First-principles data

compound; space group; case; functional; remark; E_f [eV]
ordered Rb₀.₅K₀.₅PbAs; P3m1; neutral Li interstitial defect (Liᵢ), 24-atom supercell, referenced to the pure elements; LDA; doubtful: it includes the strain energy of another functional's geometry; -0.09
Nb₂Co₂GaBi; I4̄2d; neutral Nb-on-Ga antisite (NbGa), 24-atom supercell, referenced to the pure elements; MACE-MPA-0+D3(BJ) (machine-learned potential); -; 2.24
NbTi2Si2C5; P3m1; neutral C-on-Si antisite (site 1 of 2), 30-atom cell, from the pure elements; SevenNet-0 (machine-learned potential); -; 3.76
Sc₅Ga₂N₇; C2/m; neutral N-site vacancy (VN) (site 4 of 4), 42-atom supercell, referenced to the pure elements; r2SCAN+rVV10; -; 3.36
Pb₇SSe₅Te; Cm; neutral Se-site vacancy (VSe) (site 2 of 5), 42-atom supercell, referenced to the pure elements; GGA-PBEsol; -; 2.22
Mg₄AlNbO₈; F4̄3m; neutral Nb-site vacancy (VNb), 56-atom supercell, referenced to the pure elements; r²SCAN; -; 18.11
ordered SnGe₁.₅Si₀.₅N₄; R3m; neutral Ge-site vacancy (VGe), 28-atom supercell, referenced to the pure elements; r²SCAN; -; 6.77
filled skutterudite ThFe₄P₁₂; -; neutral P-on-Fe antisite (PFe), 34-atom supercell, referenced to the pure elements; MACE-MPA-0 (machine-learned potential); -; 2.71
ordered Ge₀.₈₇₅Si₀.₁₂₅; P2₁/m; neutral Si-on-Ge antisite (SiGe) (site 5 of 7), 64-atom simulation cell, Ge-rich chemical potentials; r²SCAN; -; -0.15
Y₂Pt₂In₃; C2/m; neutral Y-site vacancy (VY), 28-atom supercell, referenced to the pure elements; HSE06; doubtful: it includes the strain energy of another functional's geometry; 3.15
TaNb₂W₄Mo; Pmmm; neutral W-on-Mo antisite (WMo), 32-atom supercell, referenced to the pure elements; r²SCAN; -; 0.12
Cd₃Zn₄Se₇; R3; neutral Zn-site vacancy (VZn) (site 2 of 2), 42-atom supercell, referenced to the pure elements; GGA-PBEsol; doubtful; 3.10
PtAu4; I4/m; neutral Pt interstitial, 30-atom cell, Pt-rich; r2SCAN+rVV10; -; 3.89
Mo4Pt3Ag; Cmm2; neutral Mo-on-Ag antisite, 32-atom cell, from the pure elements; r²SCAN; -; -1.30
Bi₂Sb₄SeTe₈; -; neutral Te-on-Bi antisite (TeBi) (next to 2 Se and 4 Te) in a sheet, 30-atom supercell, referenced to the pure elements; GGA-PBEsol; -; 1.31
ZrWGe; Pnma; neutral He interstitial defect (Heᵢ), 24-atom supercell, referenced to the pure elements; PET-OMAD-S (machine-learned potential); -; 3.48
La₂Ir₄Sn₃Sb; P4̄m2; neutral Sn-site vacancy (VSn) (4-fold site), 30-atom supercell, referenced to the pure elements; r²SCAN; -; 2.14
YNi₂In; P6₃/mmc; neutral Ni-on-In antisite (NiIn), 32-atom supercell, referenced to the pure elements; HSE06; doubtful: it includes the strain energy of another functional's geometry; 1.30
RbMgH₂F; P4/mmm; neutral native Mg interstitial (Mgᵢ), 40-atom supercell, referenced to the pure elements; r2SCAN+D3(BJ); doubtful: it includes the strain energy of another functional's geometry; 5.20
Zr₂MnPt₉; P4/mmm; neutral C interstitial defect (Cᵢ), 24-atom supercell, referenced to the pure elements; r2SCAN+rVV10; doubtful: it includes the strain energy of another functional's geometry; 2.81
SrMg₈Zn₄; C2/m; neutral Zn-on-Mg antisite (ZnMg) (12-fold site), 26-atom supercell, referenced to the pure elements; r2SCAN+D3(BJ); -; -0.09
MgLa₁₄Bi; P4/mmm; neutral La-site vacancy (VLa) (site 4 of 5), 32-atom supercell, referenced to the pure elements; LDA; doubtful: it includes the strain energy of another functional's geometry; 1.88
Mg₃CdZn₃O₇; Cm; neutral Mg-site vacancy (VMg) (site 1 of 3), 28-atom supercell, referenced to the pure elements; MACE-MPA-0 (machine-learned potential); -; 7.19
TaSiC₂; R3m; neutral Ta-site vacancy (VTa), 28-atom supercell, referenced to the pure elements; MACE-MPA-0 (machine-learned potential); -; 4.07
La₂Cu₂Ga; C2/m; neutral La-site vacancy (VLa), 35-atom supercell, referenced to the pure elements; WC; doubtful: it includes the strain energy of another functional's geometry; 2.08
ordered In₀.₂₅Ga₀.₅Al₀.₂₅Sb; I4̄2m; neutral H interstitial defect (Hᵢ), 32-atom supercell, referenced to the pure elements; optB88-vdW; doubtful: it includes the strain energy of another functional's geometry; 1.37
Al₅As₃Se₃; Pm; neutral Se-site vacancy (VSe) (2-fold site), 33-atom supercell, referenced to the pure elements; HSE06; doubtful: it includes the strain energy of another functional's geometry; 2.61
TiMnPd₆; P4/mmm; neutral Ti-site vacancy (VTi), 32-atom supercell, referenced to the pure elements; GAM; doubtful: it includes the strain energy of another functional's geometry; 3.44
Mo2Ge3; C2/m; neutral Ge interstitial, 30-atom cell, Mo-rich; HSE06; doubtful: it includes the strain energy of another functional's geometry; 0.45
Mg₂Pb₂SnS₅; R3m; neutral Mg-site vacancy (VMg) (site 1 of 2), 30-atom supercell, referenced to the pure elements; HSE06; -; 3.27
ordered Nb₂W₀.₅Mo₂.₅; P4/mmm; neutral Nb-on-W antisite (NbW), 40-atom supercell, referenced to the pure elements; BEEF-vdW; doubtful: it includes the strain energy of another functional's geometry; -0.19
Ta₃WS₇Se; Cm; neutral N interstitial defect (Nᵢ), 36-atom supercell, referenced to the pure elements; HSE06; doubtful: it includes the strain energy of another functional's geometry; 1.75